Computed values

Calculations on Zn(acac) adsorbed on Rh(111) (acac: acetylacetonate) with r2SCAN+rVV10//rev-vdW-DF2 (remark: the same calculation in rev-vdW-DF2 missed its lab check; the slab's lower magnetic state isn't used) yield a formation energy taking Zn(s), CH4(g), H2O(g) and H2(g) as the reference states of 3.83 eV.
With r2SCAN+rVV10//rev-vdW-DF2, we obtain for the CH3N(CH)NH2/Ru(0001) adsorption system (remark: the same calculation in rev-vdW-DF2 missed its lab check) a formation energy relative to CH4(g), NH3(g) and H2(g) of 2.38 eV.
Calculations on an O-O dimer formed by self-trapped holes (peroxide, defect charge +2) in an amorphous oxide with cation ratio In:Ga:Zn = 5:1:3 (on atoms within a few Å of an O site at the top of the valence band, originally bonded to Zn at 1.95 Å, Zn at 2.05 Å, In at 2.15 Å, In at 2.19 Å, Fermi level at the conduction band minimum, against the perfect film) with r2SCAN meta-GGA (remark: a learned potential made the glass; not checked against measurements, and a related check on crystals missed; one site in one model; the holes would rather be in the valence band) yield a defect formation energy, q = +2 of 2.62 eV.
Calculations on V_Ge near the interface of a pseudomorphic Si0.75Ge0.25 epilayer on Si(001) (7.6 Å into the Si0.75Ge0.25 from interface 1, at a site bonded to 2 Ge + 2 Si, Fermi level at the VBM of Si0.75Ge0.25, against Ge) with HISS (remark: one site in one model; a nearby site is lower; a lower state of another sort isn't counted; not checked against measurements) yield a formation energy (q = -2) of 5.69 eV.
With RPBE//rev-vdW-DF2, we obtain for CNC(CH3)NCO adsorbed on Ir(111) (remark: the same calculation in rev-vdW-DF2 missed its lab check) a formation energy w.r.t. CH4(g) + NH3(g) + H2O(g) + H2(g) of 6.80 eV.
Calculations on the SiHCl2/Mo(111) adsorption system with r2SCAN+rVV10//rev-vdW-DF2 (remark: the same calculation in rev-vdW-DF2 missed its lab check; some starts fell apart, so it may be short-lived) yield a formation energy relative to HCl(g), SiH4(g) and H2(g) of -4.21 eV.
With HSE06 hybrid DFT, we obtain for near-interface oxygen vacancy in a-SiO2/a-InGaZnO4 (3.2 Å into the amorphous SiO2 from interface 1, at a site bonded to 2 Si, Fermi level at the VBM of amorphous InGaZnO4, against O2 molecules) (remark: one site in one model; includes a wider rearrangement of the stack; not converged with the cell's size; not checked against measurements) a formation energy (q = +2) of -0.67 eV.
Calculations on TaCp(CO) adsorbed on Si-terminated TaSi2(10-12) with RPBE//rev-vdW-DF2 (remark: the same calculation in rev-vdW-DF2 missed its lab check; the surface itself rearranges) yield a formation energy taking Ta(s), CH4(g), H2O(g) and H2(g) as the reference states of 7.17 eV.
Calculations on SiIN(CH3)2 on (131)-oriented C54 TiSi2 with a mixed Si/Ti terminating layer (crystal axes chosen so that a < b < c) with RPBE//rev-vdW-DF2 (remark: the same calculation in rev-vdW-DF2 missed its lab check; a bond is so stretched that an adsorbate may be little more than its pieces; some starts fell apart, so it may be short-lived) yield a ΔE_form against gas-phase CH4, NH3, SiH4, HI and H2 of -0.11 eV.
Calculations on CH2 adsorbed on Ru/Si-terminated CsCl-type RuSi(110) with RPBE//rev-vdW-DF2 (remark: the same calculation in rev-vdW-DF2 missed its lab check) yield an E_f (vs. CH4(g), H2(g)) of 1.83 eV.
Calculations on Hf(N(CH3)2)2(NH3)Cp adsorbed on Hf/N-terminated HfN(100) with optB88-vdW//rev-vdW-DF2 (remark: the same calculation in rev-vdW-DF2 missed its lab check; the program warned about an electronic state) yield a formation energy taking Hf(s), CH4(g), NH3(g) and H2(g) as the reference states of 4.51 eV.
With optB88-vdW//rev-vdW-DF2, we obtain for CH3CH2CH* on Al-terminated RuAl(100) (remark: the same calculation in rev-vdW-DF2 missed its lab check) an E_f (vs. CH4(g), H2(g)) of 2.19 eV.
Calculations on near-interface oxygen vacancy in a-HfO2/a-InGaZn4O7 (0.6 Å into the amorphous InGaZn4O7 from interface 1, at a site bonded to 1 Ga + 1 Hf + 1 Zn, Fermi level at the VBM of amorphous InGaZn4O7, against O2 molecules) with r2SCAN meta-GGA (remark: one site in one model; a nearby site is lower; a lower state of another sort isn't counted; includes a wider rearrangement of the stack; not converged with the cell's size; a lower structure may be missing; not checked against measurements) yield a formation energy (q = +2) of 0.86 eV.
Calculations on Al(CH3CH(CH3)O)Cl(ads) on Al3Ti(110) (Al-terminated) with optB88-vdW//rev-vdW-DF2 (remark: the same calculation in rev-vdW-DF2 missed its lab check) yield a formation energy with Al(s), CH4(g), H2O(g), HCl(g) and H2(g) as reference species of -1.92 eV.
With HSE06 (relaxed in HSE06), we obtain for an interstitial N2 molecule in amorphous In-Ga-Zn oxide (In:Ga:Zn = 2:1:2) (at a site beside a void where it rests at charge 0 as an N2 molecule, with N bonded to no metal, and N bonded to no metal, Fermi level at the conduction band minimum, against N2 gas) (remark: a learned potential made the glass; not checked against measurements; without dispersion; one site in one model) a defect formation energy, q = 0 of 0.45 eV.
Calculations on the CH2CHCH/Co(0001) adsorption system with RPBE//rev-vdW-DF2 (remark: the same calculation in rev-vdW-DF2 missed its lab check) yield an E_f (vs. CH4(g), H2(g)) of 3.81 eV.